{"formula": "a Ge vacancy near the interface of SiO2 on Si0.75Ge0.25(001) strained to Si", "case": "6.3 Å into the Si0.75Ge0.25 from interface 1, at a site bonded to 1 Ge + 3 Si", "xc": "HISS", "remark": "one site in one model; shallow levels aren't counted; a nearby site is lower; a lower state of another sort isn't counted", "thermodynamically stable charge state for EF at the Si₀.₇₅Ge₀.₂₅ valence band maximum [e]": 1, "q (EF at Si₀.₇₅Ge₀.₂₅ CBM) [e]": -2}
{"formula": "O vacancy with added F near the interface of HfO2/SiO2 on Si0.75Ge0.25(001) strained to Si", "case": "in amorphous SiO₂ on top of Si₀.₇₅Ge₀.₂₅(001), 0.1 Å away from their boundary, interface 1", "xc": "TASK", "remark": "one site in one model; shallow levels aren't counted", "thermodynamically stable charge state for EF at the Si₀.₇₅Ge₀.₂₅ valence band maximum [e]": 1, "q (EF at Si₀.₇₅Ge₀.₂₅ CBM) [e]": -1}
{"formula": "vacant Si site near the interface between a pseudomorphic Si₀.₇₅Ge₀.₂₅ layer and its Si(001) substrate", "case": "0.7 Å deep on the Si side of interface 1, 4 Si bonds at the site", "xc": "HSE06", "remark": "one site in one model; shallow levels aren't counted; a nearby site is lower; a lower state of another sort isn't counted", "thermodynamically stable charge state for EF at the Si₀.₇₅Ge₀.₂₅ valence band maximum [e]": 0.00, "q (EF at Si₀.₇₅Ge₀.₂₅ CBM) [e]": -2}